BaSe3 (P2_12_12, no. 18), Br on the Se site (BrSe) (site 2 of 3), 1 in 24
functional: r2SCAN
remark: doubtful
substitution energy: -0.66 eV